DFT results

## Si(111) with a full layer of Cl, one on each top Si atom, etch step (*Si)3SiCl + H(g) → (*Si)2SiHCl + *Si• (H• breaking the Si-Si back bond), 1.15 nm² cell
transition-state theory on RPBE//r2SCAN+rVV10 results
remark: r2SCAN+rVV10 missed its lab check on barriers; semilocal DFT tends to lower or remove radicals' barriers; the saddle may be that of another motion
log10 of the rate of crossing the barrier in s⁻¹ (from the gas at 1 Torr, per free site, 25 °C): -3.7
log10 of the rate of crossing the barrier in s⁻¹ (from the gas at 1 Torr, per free site, 250 °C): 0.0
log10 of the rate of crossing the barrier in s⁻¹ (from the gas at 1 Torr, per free site, 600 °C): 2.1